Simulation summary

monoclinic MoRh2Pt4 (C2/m) / r2SCAN / Mo 4d electron count per atom (filled states) 5.0 / Mo 4d-band center vs. EF (occupied states) -3.39 eV / Rh 4d electron count per atom (filled states) 8.2 / Rh 4d-band center vs. EF (occupied states) -3.00 eV / Pt 5d electron count per atom (filled states) 8.9 / Pt 5d-band center vs. EF (occupied states) -3.80 eV